Calculated properties

r2SCAN+rVV10 predicts that the reaction O-GaMe2* + O3 → O-GaMe(OOOMe)* (oxidant's insertion; following O-H* + GaMe3 → O-GaMe2* + CH4; the grafted Ga is bonded to one O and one OH of the surface) on hydroxylated (101) surface of α-cristobalite SiO2, 4.9 OH nm⁻², all single silanols (1.63 nm² supercell) has a d_Ga-O (new bond, final state) of 1.85 Å and a d_C-O (new bond, final state) of 1.42 Å.